crystal; symmetry; functional; remark; mixing energy relative to ZrCuGeAs and ZrCuSiAs in the P4/nmm structure [meV per atom]
Zr2Cu2SiGeAs2; P-4m2; DFT-LDA; doubtful: it includes the strain energy of another functional's geometry; 2.679
ordered ZrCuSi0.25Ge0.75As; I-42m; HSE06 hybrid DFT; doubtful: it includes the strain energy of another functional's geometry; 1.426